With r²SCAN, we obtain for NaY₂IrO₆ (#14) an E_form of -2.5 eV atom⁻¹.
Calculations on Ca₁₅NiIr₄O₂₄ (#3) with r2SCAN+U yield an E_form of -2.6 eV atom⁻¹.
With r2SCAN+U, we obtain for Ca₂NiPaO₆ (#12) an E_form of -2.9 eV atom⁻¹.
Calculations on LaTaRu₂ (#123) with r²SCAN yield a 450 nm reflectance of 52 %, a 550 nm reflectance of 52 %, a 633 nm reflectance of 59 % and a 650 nm reflectance of 59 %.
With r2SCAN+U, we obtain for Sr2ZrVO6 (P-1) a Zr 4d PDOS per atom integrated over occupied states of 1.9, an occupied Zr 4d band center relative to the valence band maximum of -4.27 eV, a V 3d PDOS per atom integrated over occupied states of 2.9, an occupied V 3d band center relative to the valence band maximum of -3.60 eV, an O 2p PDOS per atom integrated over occupied states of 5.1 and an occupied O 2p band center relative to the valence band maximum of -3.29 eV.
Calculations on KAl₃Ge₂O₉ (#194) with HSE yield a calculated lowest direct bandgap of 6.08 eV and a calculated band gap in the presence of spin-orbit coupling of 5.79 eV.
With HSE, we obtain for Tl₄CrBr₇ (#12) a calculated lowest direct bandgap of 0.45 eV.
With r²SCAN, we obtain for HfNbAu (#129) a C_abs/V of a small sphere in water (400–700 nm) of 11 μm²/μm³ and a C_abs/V of a small sphere in water (700–1350 nm) of 5.9 μm²/μm³.
Calculations on K3HgBr5 (I4/mcm) with r2SCAN+rVV10 yield a mean Bader atomic volume of potassium of 22.1 Å^3, a mean Bader atomic volume of mercury of 24.8 Å^3 and a mean Bader atomic volume of bromine of 40.2 Å^3.
With r2SCAN+rVV10, we obtain for Ta₂NiSe₆ (#12) a mean Bader atomic volume of nickel of 13.3 Å^3, a mean Bader atomic volume of tantalum of 13.1 Å^3 and a mean Bader atomic volume of selenium of 26.2 Å^3.
Calculations on Ba₂CaYTe₄ (#10) with r2SCAN+rVV10 yield a stiffness matrix element C11 of 71.1 GPa, a stiffness matrix element C12 of 21.3 GPa, a stiffness matrix element C13 of 32.3 GPa, a stiffness matrix element C22 of 71.5 GPa, a stiffness matrix element C23 of 32.9 GPa and a stiffness matrix element C33 of 67.2 GPa.
Calculations on Mg15ZnO16 (P4/mmm) with r²SCAN yield a first-order pressure coefficient of the electronic gap of 49.1 meV/GPa, a calculated band-gap deformation potential dE_g/d ln V of -8.27 eV and a K of 168 GPa.
Calculations on Ni₈ZnSn₂ (#71) with r²SCAN yield a Ni 3d partial density of states at the Fermi level per eV per Ni atom of 1.01, a Zn 3d partial density of states at the Fermi level per eV per Zn atom of 0.014, a Sn 5s partial density of states at the Fermi level per eV per Sn atom of 0.054 and a Sn 5p partial density of states at the Fermi level per eV per Sn atom of 0.29.
With r²SCAN, we obtain for Rh₃Zn₂Ga (#123) a bare plasma frequency ωpl of 6.14 eV, an rms band velocity at the Fermi level of 7.59 ×10⁵ m/s, a λ × ρ0 of 10.3 ×10⁻¹⁶ Ω m², a plasma frequency along the direction where it is lowest of 5.65 eV, a maximum plasma energy ħω_p of 6.37 eV and a ρ × λ (best axis) of 9.39 ×10⁻¹⁶ Ω m².
With r2SCAN+rVV10, we obtain for Sr₂Eu₂Bi₂O (#139) an ε″ (interband, 0.5 eV) of 6.6, an ε″ (interband, 0.75 eV) of 4.9, an ε″ (interband, 1 eV) of 4.6, an ε″ (interband, 1.25 eV) of 4.1, an ε″ (interband, 1.5 eV) of 5.0 and an ε″ (interband, 2 eV) of 5.2.
With r²SCAN, we obtain for MnPtAl (P63/mmc) a real dielectric function ε1(633 nm) of -4.4 and an ε2 at 633 nm of 17.